formula  symmetry  system  method  remark  result
Ni2AuIn4  #166  (10-11) surface plane, d_slab = 3.6 Å  DFT (r2SCAN)  -  electron work function 4.1 eV
Hg3SSeTe  #44  -  DFT (r2SCAN)  -  lattice parameter a 4.429 Å; unit-cell parameter b 4.430 Å; c-axis lattice parameter 18.48 Å
CuPtSb  #64  (0 0 1) surface plane, d_slab = 12.9 Å  DFT (LDA)  doubtful: it includes the strain energy of another functional's geometry  specific surface energy 1.8 J/m2
Ir7Co  #225  Rh atom occupying a Co lattice site, on 1 of 4 sublattice sites  DFT (r2SCAN)  -  density of states within about 0.4 eV of the Fermi energy 0.916 states/eV per atom; spin polarisation of the electronic states near the Fermi level 0.37 %; largest local spin magnetic moment μ_spin 2.196 μB
ZrNbFe2P2  #31  -  MACE-MPA-0 (machine-learned potential)  -  E_f -1.0 eV atom⁻¹
Li2MnBr4  #65  Se atom occupying a Br lattice site (5-fold site), on 1 of 16 sublattice sites  r2SCAN+rVV10  -  calculated largest eigenvalue gap in the neighborhood of the Fermi level 1.646 eV; calculated HOMO-LUMO gap 0.727 eV
Ga4BAs3Sb2  #160  -  DFT-PBEsol  -  lowest optical phonon frequency at Γ (imaginary shown as negative) 38.36 cm^-1
AgCu9  Cmmm  (100) surface, 5.5 Å film  DFT (r2SCAN)  -  calculated bandgap energy 0.0 eV
WRuCu2Al6  #5  Au atom occupying a Cu lattice site (14-fold site), on 1 of 6 sublattice sites  DFT (r2SCAN)  -  substitution energy E_sub -0.4 eV
IrPt  #129  (1 0 0) surface plane, d_slab = 8.2 Å  DFT-PBEsol  -  specific surface energy 2.8 J/m2
HfGa2-type TiAl2  -  Bi atom occupying a Ti lattice site, on 1 of 8 sublattice sites  hybrid DFT (HSE06)  -  substitution energy E_sub 3.7 eV
NaHgSe  #12  neutral Xe interstitial, 24-atom supercell, elemental reference states  DFT-PBEsol  doubtful: the cell, or its vacuum, may be too small for this result  defect formation enthalpy ΔHf 0.9 eV
RbLaSiC4N8  #82  neutral N vacancy (2-fold site), periodic cell with 30 atoms  DFT (r2SCAN)  -  mean radial shift ⟨Δr⟩ of the defect's first neighbours (negative if inward) -0.316 Å; maximum atomic displacement in the host lattice 0.686 Å
PdAl4Si  #141  (1 1 0) surface plane, d_slab = 6.3 Å  TM  -  electron work function 4.5 eV
Ta3NbC2N2  #187  (11-20) surface plane, d_slab = 7.4 Å  HSE03  -  calculated bandgap energy 0.0 eV
Mg4La2RhAg  #38  neutral interstitial Ag, periodic cell with 32 atoms  HISS  doubtful: a label or description may not fit the structure that was computed  density of states within about 0.4 eV of the Fermi energy 0.450 states/eV per atom
Ba3MgO  #221  -  r2SCAN+rVV10  -  density of states within about 0.4 eV of the Fermi energy 0.867 states/eV per atom
Rh8Cu  #139  (1 1 0) surface plane, d_slab = 11.3 Å  BEEF-vdW  doubtful: it includes the strain energy of another functional's geometry  specific surface energy 2.2 J/m2
Ca3Au9Sn2  C2/m  (010) surface, 10.4 Å film  hybrid DFT (HSE06)  doubtful  density of states within about 0.2 eV of the Fermi energy 0.322 states/eV per atom
Pb2SnBr6  #166  Ge atom occupying a Sn lattice site, on 1 of 4 sublattice sites  rVV10  -  lattice parameter a 4.409 Å; c-axis lattice parameter 55.81 Å; avg. dopant–NN distance (6 neighbors) 2.920 Å; relative variation of the volume per atom -0.770 %
Ta4Sn8Pt4PSe31  #156  -  mBEEF  -  density of states within about 0.4 eV of the Fermi energy 0.242 states/eV per atom
Co4NiCu  #156  (11-20) surface plane, d_slab = 7.4 Å  hybrid DFT (HSE06)  doubtful: the run may have ended in a false, metastable or unconverged electronic or spin state  electron work function 4.3 eV
In2BiSb  P-4m2  -  hybrid DFT (HSE06)  doubtful: it includes the strain energy of another functional's geometry  excess enthalpy over a mechanical mixture of F-43m InSb and F-43m InBi 5.708 meV atom⁻¹
MnIn2SnO6  R3  neutral H interstitial, 40-atom cell, from the pure elements  DFT (r2SCAN)  -  defect formation enthalpy ΔHf 1.2 eV
SrH2F4  #70  -  hybrid DFT (HSE06)  -  lattice parameter a 5.732 Å; unit-cell parameter b 10.69 Å; c-axis lattice parameter 11.53 Å; ρ 3.116 g/cm³; average nearest-neighbor distance ⟨dNN⟩ 1.332 Å; mean interatomic distance between strontium and its 8 nearest neighbouring atoms 2.520 Å
NbSn2PtS8  #10  isolated sheet, thickness 1 layer  rVV10  -  E_f -0.5 eV atom⁻¹
ZrTa2Si2  #127  (1 0 0) surface plane, d_slab = 10.3 Å  hybrid DFT (HSE06)  doubtful: it includes the strain energy of another functional's geometry  specific surface energy 2.8 J/m2
ZrAuAl2  #63  (0 1 0) surface plane, d_slab = 15.3 Å  DFT-PBEsol  -  electron work function 3.8 eV
WMo3  #225  Mn atom occupying a Mo lattice site (next to 8 Mo), on 1 of 24 sublattice sites  hybrid DFT (HSE06)  doubtful: the moment doesn't fit the electron count, so bands are partly filled on this k-mesh  net magnetic moment of the simulation cell (spin only) 2.75 μB; largest local spin magnetic moment μ_spin 3.857 μB
Nb3S4  #176  Rh atom occupying a Nb lattice site, on 1 of 12 sublattice sites  hybrid DFT (HSE06)  -  density of states within about 0.4 eV of the Fermi energy 0.262 states/eV per atom
SnTiO3  #11  (0 1 0) surface plane, d_slab = 5.6 Å  DFT (r2SCAN)  -  valence band maximum below the vacuum level 5.6 eV
K3LaF6  #12  -  hybrid DFT (HSE06)  -  calculated minimum direct band gap 7.961 eV